Crystal	Space group	Functional	Enthalpy of formation [eV/atom]	measured
trirutile ZnTa2O6	-	HSE06	-2.64	-
Ba4SbCl5	Immm	HSEsol	-2.39	-
Ni34Zr3O40	#139	r²SCAN+U	-1.45	-
Cs8NaAu6	#148	r2SCAN	-0.26	-
InSb4Te7	#164	r²SCAN+rVV10	-0.17	-
Mn2TiO4	Pnma	r²SCAN+U	-2.52	Mn2TiO4 (phase not stated): formation enthalpy -1750 kJ/mol (298 K)
SbO2(OH)	#43	r2SCAN	-1.28	-
MgCd3Se4	#121	r²SCAN+rVV10	-0.91	-
CuBC4N4	#215	optB86b-vdW	0.21	-
Na2MgSiO4	Pc	HSE06	-2.54	-
Zr3Ga2N	P4132	r2SCAN	-1.00	-
PrInTe2	#166	r²SCAN+rVV10	-1.16	-
Na2SnS2	Pbcn	r²SCAN+rVV10	-1.02	-
Gd3ZnAlS7	#173	r2SCAN	-1.88	-
Ti3NbIn2C2	#156	r2SCAN	-0.74	-
Hf4PdC3	#166	r²SCAN+rVV10	-0.97	-